Simulation summary

Calculations on H2O2 oxidation of the Si–H bond of the Si model cluster Si(SiH3)3–H in water (explicit solvation by 4 extra waters, 1 molar etchant, oxidation in more than one elementary step) with ωB97M-V/SMD//B3LYP-D4 (remark: this method missed its lab check) yield an overall free-energy barrier ΔG‡ (25 °C, largest climb from the reactants or any earlier minimum) of 145.9 kJ mol⁻¹, a common logarithm of the transition-state theory (TST) rate per bond per second in 1 molar etchant at 25 °C of -12.8 and a log10 of the dilute-limit bimolecular TST rate constant per bond in M⁻¹ s⁻¹ at 25 °C of -12.8.
With ωB97M-V/C-PCM//B3LYP-D4, we obtain for the splitting of the Si–Cl bond in Si(SiH3)3–Cl (a cluster mimicking Si after halogen-based etching) on reaction with HF under aqueous conditions (plus 3 explicit H2O, etchant conc. 1 M, proceeding associatively) (remark: this method missed its lab check; a lower path may exist) an overall free-energy barrier ΔG‡ (25 °C, largest climb from the reactants or any earlier minimum) of 34.2 kJ mol⁻¹ and a common logarithm of the transition-state theory (TST) rate per bond per second in 1 molar etchant at 25 °C of 6.8.
With PBE0-D3(BJ)/SMD//B3LYP-D4, we obtain for aqueous Si-O scission with HF2⁻ as the etching species (SiF3-OSiH3 cluster for SiO2) (+1 explicit H₂O, etchant 1 mol/L, alternative associative pathway (not the lowest-barrier one found)) (remark: this method missed its lab check; rough, as a constrained structure stands in for a saddle; with so few waters the barrier may be far off) an overall free-energy barrier ΔG‡ (25 °C, largest climb from the reactants or any earlier minimum) of 39.5 kJ mol⁻¹.
Calculations on the cleavage of the In–P bond by H2SO4 in water for the In(OH)2(H2O)-PH2 cluster model of InP (reactants plus 3 explicit H2O, preformed etchant complex conc. 1 M, incoming group attaches to the metal first) with LC-ωPBE-D3(BJ)/SMD//B3LYP-D4 (remark: this method missed its lab check; the metal has fewer neighbors than in many solids, so may react far more easily than its film; the metal may hold too few waters; ωB97M-V's barriers on metals are below measured ones) yield an activation free energy at 25 °C (largest rise from the reactants or any earlier minimum, on or off the pathway) of 69.1 kJ mol⁻¹ and a log10 of the reaction rate per bond in 1/s from the Eyring equation at 25 °C with the preassociated etchant complex at 1 M of 0.7.
With LC-ωPBE-D3(BJ)/SMD//B3LYP-D4, we obtain for the aqueous oxidation of the Al-As bond of Al(OH)2(H2O)-AsH2 (a cluster model of AlAs) by Br2 (3 further explicit waters, etchant at 1 mol/L, multistep oxidation) (remark: this method missed its lab check; rough, as its top isn't a saddle; the metal has fewer neighbors than in many solids, so may react far more easily than its film; the metal may hold too few waters; ωB97M-V's barriers on metals are below measured ones) an overall free-energy barrier ΔG‡ (25 °C, largest climb from the reactants or any earlier minimum) of 3.4 kJ mol⁻¹ and a common logarithm of the transition-state theory (TST) rate per bond per second in 1 molar etchant at 25 °C of 12.2.
With LC-ωPBE-D3(BJ)/SMD//B3LYP-D4, we obtain for the aqueous cleavage of the Si-H bond of SiH2(SiH3)-H (a cluster model of silicon) by NH2O⁻ (3 further explicit waters, etchant at 1 mol/L, associative path) (remark: this method missed its lab check) an overall free-energy barrier ΔG‡ (25 °C, largest climb from the reactants or any earlier minimum) of 70.9 kJ mol⁻¹ and a common logarithm of the transition-state theory (TST) rate per bond per second in 1 molar etchant at 25 °C of 0.4.
With DLPNO-CCSD(T)/CBS//B3LYP-D4 plus ωB97M-V/SMD solvation, we obtain for water attack on the SiN_x model cluster SiF3-N(SiH3)2 in the aqueous phase with rupture of the Si–N bond (in neat water with 2 additional explicit waters, associative route) (remark: this method missed its lab check; ωB97M-V's Si-N barriers are far below those from measured etch rates) an overall free-energy barrier ΔG‡ (25 °C, largest climb from the reactants or any earlier minimum) of 55.3 kJ mol⁻¹ and a log10 k (Eyring, per bond, k in s⁻¹, 25 °C, pure water) of 3.1.
Calculations on the water-phase oxidation of Ge-H in the SiGe model cluster GeH2(SiH3)-H by H2O2 with HF (3 additional explicit water molecules, 1 M preassociated etchant, single-step oxidation) with ωB97M-V/C-PCM//B3LYP-D4 (remark: this method missed its lab check; B3LYP-D4 and ωB97M-V disagree, so the saddle may be misplaced; probably too high, as this functional overestimates saddles with a long O-O bond; ωB97M-V's barriers for Ge and SiGe are far above those from measured etch rates) yield an overall free-energy barrier ΔG‡ (25 °C, largest climb from the reactants or any earlier minimum) of 161.2 kJ mol⁻¹ and a log10 of the reaction rate per bond in 1/s from the Eyring equation at 25 °C with the preassociated etchant complex at 1 M of -15.4.